| Crystal | Space group | System | Method | Remark | Result | expt. |
|---|---|---|---|---|---|---|
| ordered In0.5Al0.5P0.5Sb0.5 | R3m, #160 | Mg_In (next to 4 Sb), 1 of 8 replaced | MS1 | doubtful | net spin moment of the cell 0.465 μB; largest spin moment on one atom 0.030 μB | - |
| H8CdCuO4Cl4 | P-1, #2 | - | HSE06 | - | theoretical gap between filled and empty levels 3.310 eV; largest spin moment on one atom 0.712 μB | - |
| scandium(III) telluride (Sc2Te3) | Fddd, #70 | (001) face, 12.2 Å thick layer | r2SCAN | - | ionization potential 5.20 eV | - |
| Pt5PdCu4(110) surface | P4/mmm, #123 | 3.9 Å thick layer | PBEsol | - | surface energy 2.21 J/m2 | - |
| Ni2AuAgSn4(010) surface | C2/m, #12 | 10.2 Å thick layer | PBEsol | - | density of states within about 0.2 eV of the Fermi level 0.581 states/eV per atom | - |
| CrRu3(0001) surface | P63/mmc, #194 | 8.4 Å thick layer | LDA | - | work function 5.11 eV | - |
| A15 trichromium silicide | - | Sn_Cr, 1 of 24 replaced | HSE06 | - | density of states within about 0.4 eV of the Fermi level 0.464 states/eV per atom | - |
| RhNiP(10-10) surface | P-62m, #189 | 10.2 Å thick layer | r2SCAN+rVV10 | - | density of states within about 0.2 eV of the Fermi level 0.603 states/eV per atom | - |
| germanium disulfide (GeS2) | I-42d, #122 | Au_Ge, 1 of 10 replaced | r2SCAN | - | substitution energy 3.34 eV | - |
| Cs2TiSb2 | Ibam, #72 | Vac_Cs (q = 0), 30 atoms per supercell, pure elements as reference | HSE06 | doubtful: it includes the strain energy of another functional's geometry | formation energy 1.82 eV | - |
| ordered Ba2Si0.5Ge0.5 | R-3m, #166 | Vac_Ba (q = 0) (next to 1 Ge and 3 Si), calculated in a cell of 24 atoms | HSE06 | - | largest spin moment on one atom 0.264 μB | - |
| Mn2FeCo | Cm, #8 | - | PBEsol | - | density of states within about 0.4 eV of the Fermi level 1.261 states/eV per atom | - |
| MnAu4Ag | P4/mmm, #123 | - | MACE-MPA-0 (machine-learned potential) | not the ground state | elastic constant C44 44.58 GPa; Poisson's ratio (Hill average) 0.413 | - |
| Hf2Ta2AlC3 | P63/mmc, #194 | - | PET-OMAD-S (machine-learned potential) | - | formation energy -0.80 eV/atom | - |
| Ta2WCu | - | thin film exposing the (110) face, ~9 Å thick, outermost Cu replaced by Pt | LDA | - | work function 4.79 eV | - |
| MgSc2Zn | P4mm | (110) surface, 4.4 Å film | AM05 | doubtful: it includes the strain energy of another functional's geometry | surface energy 1.24 J/m2 | - |
| AgAuS2 | P-1, #2 | Cu_Ag, 1 of 9 replaced | PBEsol | - | substitution energy 0.01 eV | - |
| BaLa2FeS5 | I4/mcm, #140 | Sb_Fe, 1 of 4 replaced | SevenNet-l3i5 (machine-learned potential) | - | substitution energy 1.93 eV | - |
| CaNi4Sb2 | P42/mnm, #136 | - | r2SCAN | - | volume 16.3 Å³/atom | - |
| TiP2S6 | R3, #146 | Li_i (q = 0), 36 atoms per supercell, pure elements as reference | LDA | doubtful: it includes the strain energy of another functional's geometry | formation energy -2.16 eV | - |
| Ag3Cu(100) surface | P4/nmm, #129 | 8.5 Å thick layer | r2SCAN+SOC | - | work function 4.26 eV | - |
| ordered Ga0.5Al0.5As0.25Sb0.75 | Cm, #8 | Ga_i (q = 0), 48 atoms per supercell, pure elements as reference | r2SCAN+D3(BJ) | doubtful: it includes the strain energy of another functional's geometry | formation energy 1.80 eV | - |
| K3NbO2S2(110) surface | Fmm2, #42 | 6.9 Å thick layer | HISS | - | theoretical band gap 4.36 eV | - |
| LaYS2(11-20) surface | R-3m, #166 | 5.9 Å thick layer | BLYP | doubtful: it includes the strain energy of another functional's geometry | surface energy 0.85 J/m2 | - |
| ZnS | P3m1 | Ge substituting for Zn (site 1 of 8), 1 in 24 | r2SCAN | - | substitution energy 2.75 eV | - |
| BaZnAl3 | I4mm | neutral Al vacancy (4-fold site), 45-atom cell, from the pure elements | PBEsol | - | formation energy 1.53 eV | - |
| Co5NiAl6 | P2/m, #10 | - | r2SCAN | - | lattice constant a 6.349 Å; lattice constant b 2.820 Å; lattice constant c 8.014 Å; density 6.297 g/cm³; mean distance to the nearest neighbour 2.442 Å; β of the conventional cell 108.7 ° | - |
| HgZnSSe | Pm | (010) surface, 14.1 Å film | LDA | - | theoretical smallest direct gap 0.821 eV | - |
| AgInBi(100) surface | Immm, #71 | 8.3 Å thick layer | PBEsol | - | work function 4.19 eV | - |
| silver chloride (AgCl) | R3m, #160 | (11-20) face, 8.4 Å thick layer | TASK | - | electron affinity 3.85 eV | AgCl (Fm-3m): electron affinity 3 eV |
| fluorite-type PtIn2 | - | Ga_In, 1 of 16 replaced | HSE03 | - | density of states within about 0.4 eV of the Fermi level 0.377 states/eV per atom | - |
| Ti7Rh | Immm | (100) surface, 6.1 Å film | vdW-DF2 | doubtful: it includes the strain energy of another functional's geometry | surface energy 1.81 J/m2 | - |